Calculated properties

Task: estimate the transition-state theory on HSE06-D3(BJ)//r2SCAN+rVV10 result for the reaction O-Ti(OEt)3* + H2O → O-Ti(OH)(OEt)2* + EtOH (co-reactant's ligand exchange; following O-H* + Ti(OEt)4 → O-Ti(OEt)3* + EtOH; the grafted Ti is bonded to one O and one OH of the surface) on anatase TiO2(001) ALD starting surface with 4.7 terminal hydroxyls (OH) per nm² (1.28 nm² surface cell) (remark: r2SCAN+rVV10 missed its lab check on barriers; the products lie above the transition state).
Answer: common logarithm of the barrier-crossing frequency per free site, in s⁻¹, from the gas at 1 Torr and 100 °C -0.7, common logarithm of the barrier-crossing frequency per free site, in s⁻¹, from the gas at 1 Torr and 200 °C -0.2, common logarithm of the barrier-crossing frequency per free site, in s⁻¹, from the gas at 1 Torr and 300 °C 0.1, common logarithm of the barrier-crossing frequency per free site, in s⁻¹, from the gas at 1 Torr and 400 °C 0.4, log10 of the rate coefficient in s⁻¹ for crossing the barrier out of the adsorbed state at 100 °C 5.9 and log10 of the rate coefficient in s⁻¹ for crossing the barrier out of the adsorbed state at 200 °C 7.4

Q: What does transition-state theory on rev-vdW-DF2//r2SCAN+rVV10 give for the reaction In(CH3)3(g) + H* → In(CH3)2* + CH4(g) (exchange with a surface group; the molecule's C atom bonds to the surface group's H atom, and the rest of the molecule stays on the surface) at a surface N atom on H/InN(000-1) (fractional H surface coverage 0.75, slab supercell with 1.30 nm² surface area per side) (remark: not checked against measurements)?
A: The common logarithm of the barrier-crossing frequency per free site, in s⁻¹, from the gas at 1 Torr and 400 °C is 2.3, the common logarithm of the barrier-crossing frequency per free site, in s⁻¹, from the gas at 1 Torr and 550 °C is 2.1, the common logarithm of the barrier-crossing frequency per free site, in s⁻¹, from the gas at 1 Torr and 700 °C is 1.9, the log10 of the rate coefficient in s⁻¹ for crossing the barrier out of the adsorbed state at 400 °C is 5.1, the log10 of the rate coefficient in s⁻¹ for crossing the barrier out of the adsorbed state at 550 °C is 6.7 and the log10 of the rate coefficient in s⁻¹ for crossing the barrier out of the adsorbed state at 700 °C is 7.9.

Task: estimate the transition-state theory on r2SCAN+rVV10 result for the etch step CF4(g) → CF3 (on 3 Ti) + F (on 3 Ti) (CF4 breaking its C-F bond) on bare Ti-terminated TiN(111) (0.93 nm² surface cell) (remark: not checked against measurements; r2SCAN+rVV10's magnetism here may be an artefact).
Answer: log10 of the gas-surface reaction rate per open site in s⁻¹ at 1 Torr and 25 °C, gas phase as the initial state -6.1, log10 of the gas-surface reaction rate per open site in s⁻¹ at 1 Torr and 250 °C, gas phase as the initial state -2.0, log10 of the gas-surface reaction rate per open site in s⁻¹ at 1 Torr and 600 °C, gas phase as the initial state 0.3, log10 of the unimolecular rate constant in s⁻¹ at 25 °C, adsorbed state to transition state 1.5 and log10 of the unimolecular rate constant in s⁻¹ at 250 °C, adsorbed state to transition state 6.3

Task: estimate the transition-state theory on ωB97M-V//r2SCAN+rVV10 with a CCSD(T) cluster correction result for the reaction O-SbCl2* + H → O-SbCl* + HCl (ligand's removal by a hydrogen atom; following O-H* + SbCl3 → O-SbCl2* + HCl; the grafted Sb is bonded to one O of the surface) on α-cristobalite SiO2(101) surface with a single-silanol density of 4.9 nm⁻² (1.63 nm² surface cell) (remark: not checked against measurements).
Answer: common logarithm of the barrier-crossing frequency per free site, in s⁻¹, from the gas at 1 Torr and 100 °C 1.2, common logarithm of the barrier-crossing frequency per free site, in s⁻¹, from the gas at 1 Torr and 200 °C 2.1, common logarithm of the barrier-crossing frequency per free site, in s⁻¹, from the gas at 1 Torr and 300 °C 2.7 and common logarithm of the barrier-crossing frequency per free site, in s⁻¹, from the gas at 1 Torr and 400 °C 3.1

Task: estimate the transition-state theory on r2SCAN+rVV10 result for the reaction Ge2H6(g) + H* → GeH3* + GeH4(g) (exchange with a surface group; the molecule's Ge atom gives one of its own H atoms to the leaving group, and takes the surface's) at a surface Si atom that is rebonded to a step on H-covered Si(001)-2×1 with rebonded SB steps (4.73 nm² cell) (remark: not checked against measurements).
Answer: common logarithm of the barrier-crossing frequency per free site, in s⁻¹, from the gas at 1 Torr and 400 °C -5.7, common logarithm of the barrier-crossing frequency per free site, in s⁻¹, from the gas at 1 Torr and 600 °C -3.6, common logarithm of the barrier-crossing frequency per free site, in s⁻¹, from the gas at 1 Torr and 800 °C -2.2, common logarithm of the barrier-crossing frequency per free site, in s⁻¹, from the gas at 1 Torr and 1000 °C -1.2, log10 of the rate coefficient in s⁻¹ for crossing the barrier out of the adsorbed state at 400 °C 2.3 and log10 of the rate coefficient in s⁻¹ for crossing the barrier out of the adsorbed state at 600 °C 4.8

Q: What does transition-state theory on HSE06-D3(BJ)//r2SCAN+rVV10 with a CCSD(T) cluster correction give for the reaction H(g) + NH2* → NH* + H2(g) (abstraction by a radical) at a surface C atom on otherwise H-terminated diamond (111) surface (H on an adjacent C, 0.88 nm² surface cell) (remark: r2SCAN+rVV10 missed its lab check on barriers)?
A: The common logarithm of the barrier-crossing frequency per free site, in s⁻¹, from the gas at 1 Torr and 700 °C is 2.3, the common logarithm of the barrier-crossing frequency per free site, in s⁻¹, from the gas at 1 Torr and 900 °C is 2.8 and the common logarithm of the barrier-crossing frequency per free site, in s⁻¹, from the gas at 1 Torr and 1100 °C is 3.1.

Task: estimate the transition-state theory on HSE06-D3(BJ)//r2SCAN+rVV10 result for the reaction SbH3(g) → SbH2* + H* (dissociative adsorption; SbH2 goes to the Ga atom and H to the Sb atom) at two bonded surface atoms (bare Ga and bare Sb) on clean GaSb(110) (1.58 nm² cell) (remark: r2SCAN+rVV10 missed its lab check on barriers).
Answer: common logarithm of the barrier-crossing frequency per free site, in s⁻¹, from the gas at 1 Torr and 400 °C 2.1, common logarithm of the barrier-crossing frequency per free site, in s⁻¹, from the gas at 1 Torr and 550 °C 2.2, common logarithm of the barrier-crossing frequency per free site, in s⁻¹, from the gas at 1 Torr and 700 °C 2.3, log10 of the rate coefficient in s⁻¹ for crossing the barrier out of the adsorbed state at 400 °C 6.4, log10 of the rate coefficient in s⁻¹ for crossing the barrier out of the adsorbed state at 550 °C 7.6 and log10 of the rate coefficient in s⁻¹ for crossing the barrier out of the adsorbed state at 700 °C 8.4

Q: What does transition-state theory on HSE06-D3(BJ)//r2SCAN+rVV10 with a ωB97M-V cluster correction give for the etch step (*N)SiCl3 + Cl2(g) → *NCl + SiCl4(g) (Cl2 breaking the last Si-N back bond; once the site has reacted with 2 HCl) on β-Si3N4(0001) with 6.0 Cl and 6.0 NH per nm² (1.50 nm² cell) (remark: r2SCAN+rVV10 missed its lab check on barriers; a lower path may exist; includes the strain of a crowded layer)?
A: The log10 of the elementary-step rate per free surface site in s⁻¹ from the gas at p = 1 Torr and T = 25 °C is -42.0, the log10 of the elementary-step rate per free surface site in s⁻¹ from the gas at p = 1 Torr and T = 250 °C is -23.0, the log10 of the elementary-step rate per free surface site in s⁻¹ from the gas at p = 1 Torr and T = 600 °C is -12.7, the common logarithm of the rate coefficient in s⁻¹ for crossing the barrier from the adsorbed state at 25 °C is -35.8 and the common logarithm of the rate coefficient in s⁻¹ for crossing the barrier from the adsorbed state at 250 °C is -15.5.